Computed values

formula; space group; case; theory; remark; result
MoS₂Te₂W; -; 2D slab; LAK; -; ionization potential (IP) 5.01 eV
Al₃CrO₆; R3, no. 146; neutral aluminum monovacancy (site 3 of 3), 40-atom cell, μ_i = μ_i(pure element); r2SCAN; doubtful: it includes the strain energy of another functional's geometry; formation energy 9.61 eV
CuPt-ordered In2PAs; R3m; Cd substituting for In (next to 1 As and 3 P), 1 in 14; LDA; -; theoretical occupied-unoccupied gap 0.000 eV
stannous selenide; -; film with its surfaces parallel to the (001) planes, thickness ~12 Å, S replacing the outermost Se atoms; rev-vdW-DF2; -; theoretical band-gap energy 0.74 eV
GaAl4P2Sb3; Cm; As substituting for P (site 1 of 2), 1 in 6; PBEsol; -; "lattice parameter a 7.211 Å; cell parameter along the b axis 4.165 Å; lattice parameter c 17.20 Å; average bond length at the dopant site (4 nearest neighbors) 2.530 Å; ΔV/V (per-atom volumes) 0.721 %"
N₃NbTa₅; Cm, no. 8; neutral tantalum self-interstitial, 27-site supercell; PBE; -; near-Fermi-level density of states (DOS, window half-width ≈ 0.4 eV) 0.435 states/eV per atom
epsilon-FeSi; P213; (001) surface, 11.1 Å film; r2SCAN; doubtful; E_surf 2.72 J m-2
Ga5As4Sb; Cm; (010) surface, 8.2 Å film; PBEsol; -; ionization potential (IP) 4.86 eV
1T-HfSe2; P-3m1; sheet, 5 layers; HSE06@PBE; -; conduction band minimum below the vacuum level 4.75 eV
NTiZr(010); Cmmm, no. 65; 7.7 Å thick layer; LDA; -; near-Fermi-level density of states (DOS, window half-width ≈ 0.2 eV) 1.022 states/eV per atom
ordered W₀.₅Mo₀.₅Se₂; Pmmn, no. 59; 2D slab, 1L nanosheet; PBE+D3(BJ); -; conduction band minimum below the vacuum level 3.67 eV
NbSi2; -; (0001) film, about 9 Å thick; PBE; -; WF 3.98 eV
lanthanum aluminum germanide(110); I4₁md, no. 109; 6.2 Å thick layer; LDA; doubtful: it includes the strain energy of another functional's geometry; E_surf 1.15 J m-2
S₂SeZn₃; P3m1, no. 156; zinc-site indium (site 6 of 6), site fraction 1/18; PBEsol; doubtful: the cell isn't fully relaxed; "total magnetization of the cell 0.875 μ_B; largest single-site spin moment (m_max) 0.143 μ_B"
MoN₂V; P6̄m2, no. 187; molybdenum-site tin, site fraction 1/8; r2SCAN+SOC; doubtful: it includes the strain energy of another functional's geometry; ΔE_sub 4.80 eV
ordered Hf₀.₇₅Zr₀.₂₅S₂; P3̄m1, no. 164; neutral hydrogen interstitial, 36-atom cell, μ_i = μ_i(pure element); PBE; doubtful: it includes the strain energy of another functional's geometry; formation energy 0.96 eV
As₂BaCu₂(100); I4/mmm, no. 139; 8.4 Å thick layer; rev-vdW-DF2; -; WF 4.31 eV
Y2ScGaN4; R3m; (11-20) surface, 4.9 Å film; PBE; -; conduction band minimum below the vacuum level 2.41 eV
CaCu5; P6/mmm; neutral Cu interstitial, 36-atom cell; PBE; -; near-Fermi-level density of states (DOS, window half-width ≈ 0.4 eV) 0.403 states/eV per atom
ordered AlP₀.₅As₀.₅(112̄0); P3m1, no. 156; 9.8 Å thick layer; HSE06@PBE; -; theoretical band-gap energy 2.37 eV
BiSbV₃; R3̄m, no. 166; -; LDA; -; "near-Fermi-level density of states (DOS, window half-width ≈ 0.4 eV) 0.937 states/eV per atom; E_mix (ref. V₃Sb₂ and V₃Bi₂, both R3̄m) 22.15 meV per atom"
BiSb₃Se₂Te₄; -; neutral antisite antimony on the tellurium sublattice (site 1 of 4) in a sheet, 20-site supercell; revPBE; doubtful; WF 5.05 eV
zinc-blende magnesium selenide(110); -; 6.3 Å thick layer; PBEsol+D3; doubtful: it includes the strain energy of another functional's geometry; E_surf 0.73 J m-2
ordered NiGe₀.₅Si₀.₅(110); Pmm2, no. 25; 6.9 Å thick layer; vdW-DF-cx; -; WF 4.66 eV
ilmenite-type magnesium metagermanate(112̄0); R3̄, no. 148; 5.0 Å thick layer; SevenNet-l3i5 (machine-learned potential); -; E_surf 1.16 J m-2
GdTl₃; Pm3̄m, no. 221; -; PBEsol; -; "Fermi-surface average of v_F 6.982 10⁵ m/s; largest single-site spin moment (m_max) 7.186 μ_B"
Ga₃InS₂Se₂; P3m1, no. 156; neutral antisite sulfur on the selenium sublattice (next to 3 In), 32-atom cell, μ_i = μ_i(pure element); PBE+D3(BJ); -; formation energy -0.41 eV
CGe₃(112̄0); R3m, no. 160; 5.5 Å thick layer; PBEsol; doubtful: it includes the strain energy of another functional's geometry; E_surf 0.81 J m-2
Hf2ZrTi3NiAl2; Pm; -; PBEsol; -; "mean nearest-neighbour (NN) distance of hafnium for a coordination number of 2 2.698 Å; mean nearest-neighbour (NN) distance of zirconium for a coordination number of 2 2.562 Å"
AsNa₂PRe₂; P4mm, no. 99; phosphorus-site selenium, +3% biaxial strain in the (001) plane, 1/4 doping; LDA; -; near-Fermi-level density of states (DOS, window half-width ≈ 0.4 eV) 0.521 states/eV per atom
ordered Bi₂S₀.₅Se₂.₅; C2/m, no. 12; -; PET-OMat-S+D3(BJ) (machine-learned potential); -; heat of formation -0.41 eV/atom
BiPPd₂Sr(110); I4mm, no. 107; 6.6 Å thick layer; r2SCAN+rVV10; -; WF 3.63 eV